Simulation summary

Experiment gives Sn2P2Se6 (P21/c) a band gap of 1.73 eV (single crystal). At the hybrid DFT (HSE06) level, Sn2P2Se6 in P21/c shows a calculated E_g (direct) of 1.88 eV.
According to r2SCAN+U+rVV10, LiCr3O8 in Pnnm, orthorhombic has a magnetic moment per atom of 0.00 μB per atom.
According to DFT (PBE), WFeB in P-62m, hexagonal has a heat of formation of -0.36 eV/atom.
According to r2SCAN+rVV10, CaIrO3 in Cmcm has a D_calc of 8.33 g cm⁻³, an E_hull (compound itself excluded from the hull) of -10 meV/atom, a cohesive energy of the solid of 5.62 eV/atom and a Fermi-level density of states of 0.24 per eV per atom.
According to r2SCAN+D4, Th2AlH4 in I4/mcm, tetragonal has a D_calc of 8.74 g cm⁻³, an E_hull (compound itself excluded from the hull) of 37 meV/atom and a Fermi-level density of states of 0.21 per eV per atom.
According to DFT (r2SCAN), NaSr3IrO6 in R-3c, rhombohedral has a D_calc of 6.17 g cm⁻³, an E_hull (compound itself excluded from the hull) of -66 meV/atom, a cohesive energy of the solid of 5.10 eV/atom and a Fermi-level density of states of 0.09 per eV per atom.
According to DFT (PBE), VFeSb in F-43m, cubic has a heat of formation of -0.21 eV/atom.
At the DFT (r2SCAN) level, Cs2LiLaBi2 in Ibam, orthorhombic shows a magnetic moment per atom of 0.00 μB per atom.
At the DFT (r2SCAN) level, Pd2GaSn in P6_3/mmc, hexagonal shows a magnetic moment per atom of 0.00 μB per atom.
According to r2SCANh, H-LaBO3 has a heat of formation of -3.36 eV/atom.
According to r2SCAN+rVV10, Cu2IBr in P-4m2, tetragonal has a rigidity modulus of 13 GPa and a tensile modulus of 36 GPa.
At the DFT (r2SCAN) level, CoGa2Ge in P42/mnm shows a volume of 15.6 A^3/atom.
At the DFT (r2SCAN) level, PtIn4 in I41/amd shows a heat of formation of -0.34 eV/atom.
At the DFT (r2SCAN) level, VFeNiZn in F-43m, cubic shows a volume of 11.8 A^3/atom.
When FeSbO4 (rutile, P42/mnm) is measured, the density is 6 g/cm³ (powder). At the r2SCAN+rVV10 level, FeSbO4 in P2_1/c, monoclinic shows a D_calc of 6.08 g cm⁻³, an E_hull (compound itself excluded from the hull) of -74 meV/atom and a cohesive energy of the solid of 4.85 eV/atom.
According to r2SCAN+rVV10, Rb2NiVCl6 in Fm-3m has a volume of 23.4 A^3/atom.